Simulation summary

- silver zinc indium sulfide (AgZn2InS4) (No. 121): AFQMC on cohesion (against r2SCAN) correction by AFQMC to the cohesive energy 0.06 eV per atom
- AlCuGaN4P (No. 82): AFQMC on cohesion (against r2SCAN) correction by AFQMC to the cohesive energy 0.03 eV per atom
- molybdenum dinitride (MoN2) (No. 187): AFQMC on cohesion (against r2SCAN) correction by AFQMC to the cohesive energy 0.28 eV per atom
- magnesium tetraboride (MgB4) (No. 62): AFQMC on cohesion (against r2SCAN) correction by AFQMC to the cohesive energy -0.22 eV per atom
- radium bismuth oxide (RaBiO3) (No. 148): AFQMC on cohesion (against r2SCAN) correction by AFQMC to the cohesive energy 0.05 eV per atom
- AlBe2NO2 (No. 160): AFQMC on cohesion (against r2SCAN) correction by AFQMC to the cohesive energy -0.08 eV per atom
- MoB2O6 (Cm): AFQMC on cohesion (against r2SCAN) correction by AFQMC to the cohesive energy -0.08 eV per atom
- B (Pnnm): AFQMC on cohesion (against r2SCAN) correction by AFQMC to the cohesive energy -0.21 eV per atom